DFT results

formula & system & method & remark & result & experiment \\
\hline
gas-phase dissociation AlCl2(NEt2)⁻ → AlCl2⁻ + NEt2 & - & ωB97M-V//ωB97X-D3(BJ) & not checked against measurements & energy change on dissociation at 0 K 2.17 eV & - \\
atomic fluorine adsorbate on unpassivated TaC(100) & coverage 0.78 per nm² & r²SCAN+rVV10 & - & Bader net charge on the adsorbed molecule or its fragments -0.70 e; change in work function on adsorption (ΔΦ) 0.34 eV; absolute value of the Hirshfeld magnetic moment on the adsorbate 0.00 μ_B & - \\
cleavage of the Ge-H bond in GeH(GeH₃)F-H (Ge cluster model) by aqueous HF₂⁻ & 3 further explicit waters, etchant at 1 mol/L, direct path with no adduct & ωB97M-V/SMD//B3LYP-D4 & this method missed its lab check; the change with temperature is unreliable; ωB97M-V's barriers for Ge and SiGe are far above those from measured etch rates & maximum Gibbs energy rise from the reactants or any minimum to a later transition state at 80 °C 130.6 kJ/mol; log10 of the per-bond transition state theory rate in s⁻¹ at 80 °C in 1 M etchant -6.5 & - \\
Cu_5 on O-terminated TiN(111), O filling every site of the next N layer & unreacted with the surface & r²SCAN+rVV10 & this method missed its lab check; an idealized termination; the flat form isn't level & energy of the heaped or upright form less the flat-lying form -0.31 eV & - \\
first transition state in the aqueous cleavage of the Ta-O bond of TaO(OH)2-OTaO(OH)2 (a cluster model of Ta2O5) by HO2⁻ (keeping its O-O bond) & 3 further explicit waters, etchant at 1 mol/L, a path on which the metal first binds the new group; at this point: Ta-O forms & B3LYP-D4/C-PCM & - & r(Ta–O_leaving) 2.090 Å; imaginary frequency magnitude 91 cm⁻¹; r(Ta–O, forming) 3.066 Å; angle between the forming bond and the leaving-group bond 83 degrees & - \\
gas-phase reaction RuCl4 → RuCl3 + Cl & - & CCSD(T)//PBE0-D3(BJ) & not checked against measurements; a ground state's spin is unsure; the program warned about an electronic state & bond strength as the dissociation enthalpy at T = 298 K 246.8 kJ/mol & - \\
interstitial N at the Σ7 (321)[-111] symmetric tilt grain boundary in CsCl-type RuAl & 1.0 solute atoms per nm² & r2SCAN & - & min. N-Al interatomic distance, d_min 1.98 Å; min. N-Ru interatomic distance, d_min 2.01 Å; q_Bader(N solute) -1.59 e; extra boundary-normal displacement of the grains compared with the clean boundary (positive = expansion) 0.06 Å & - \\
Si(110) surface with all other surface sites capped by H & reaction SiH4(g) → SiH3* + H* (dissociative adsorption; SiH3 goes to the Ge atom and H to the Si atom) at two bonded surface atoms (bare Si and bare Ge), 1.25 nm² cell & r²SCAN+rVV10 & not checked against measurements & adsorption energy of the reactant before it reacts (negative values mean binding) -0.37 eV; E_rxn (product vs. separated reactants) -2.06 eV & - \\
gas-phase electron-impact dissociative ionization SnH₃Br + e⁻ → H⁺ + SnH₂Br + 2e⁻ & - & PBE0-D3(BJ)//ωB97X-D3(BJ) & not checked against measurements & reaction threshold energy from thermochemistry at 0 K 16.63 eV & - \\
glassy Ga₂O₃ & O atom (bonded to 3 Ga; 2.80 Å from the defect) at interstitial H (charge +1; as a hydroxyl; nearest metals Ga at 2.5 Å, Ga at 2.7 Å, Ga at 2.8 Å, Ga at 2.8 Å and Ga at 2.8 Å) & HSE06 on r²SCAN geometries & such values missed their lab check; a learned potential made the glass & ¹⁷O QCC (C_Q) 5.80 MHz & - \\
cyclo[C(CC)CCHCCHCH]* → cyclo[C(CC)CCCCHCH]* + H* on Ru(10-11) & - & harmonic transition-state theory on rev-vdW-DF2 & this method missed its lab check on barriers & log10 k_fwd (s⁻¹) at 200 °C 4.2; log10 k_fwd (s⁻¹) at 300 °C 5.8; log10 k_fwd (s⁻¹) at 400 °C 7.0; log10 of the reverse rate constant in s⁻¹ at 300 °C, per site at unit coverages 7.1 & - \\
rhodium sesquioxide(II) & - & RPBE//rev-vdW-DF2 & on a k-mesh that can miss the band edges & calculated energy band gap 0.58 eV & Rh2O3 (I, R-3c): band gap 1.4 eV \\
clean NiSi(010) surface (indexed in Pnma with b as the shortest axis) & C atom (bonded to 3 H and C) of intact adsorbed EtCOOH, coverage 0.89 per nm² & r²SCAN+rVV10 & the thin slab distorts; the surface is metastable, as it has a lower form; at best metastable, as a reacted form is lower; a bond of the surface opens & C–H bond length 1.09 Å; C–C bond length 1.52 Å; height above the topmost non-hydrogen atom of the adsorbate-free surface 3.2 Å & - \\
elemental silicon-I & defect pair of fluorine at an interstitial site and a single vacancy, net spin 1 μB at charge 0 and 2 μB at charge -1 & HISS & the spin is unsure; such values missed their lab check & optical ionization energy (vertical) for electron detrapping from charge -1 0.34 eV; Eem for hole capture at q = -1 (vertical, if radiative) 1.09 eV; E_abs for hole photoemission to the valence band from q = 0 (vertical) 1.38 eV & - \\
AlN:La (16.7 cat%), layered hexagonal structure with the layers fixed flat & stress-free, one quasi-random Al40La8N48 cell & r2SCAN & not checked against measurements & a 3.448 Å; cell parameter c 4.518 Å & - \\
dried amorphous SiO2, with strained, exposed Si and 1.4 free OH per nm² & surface Si atom (bonded to 4 O, and to N of the adsorbate; 1.5 Å below the adsorbate-free surface's top heavy atom) beside intact adsorbed pyridine, coverage 0.69 per nm² & HSE06 ΔSCF on r²SCAN+rVV10 geometries & its lab check passed, but had no case like this; one small patch, and a learned potential made the glass; the surface is metastable, as it has a lower form & Si 2p3/2 XPS binding energy referred to the vacuum level of the surface before adsorption and calibrated to a single measured peak 109.18 eV; Si 2p3/2 binding energy shift relative to the substrate peak 0.32 eV & - \\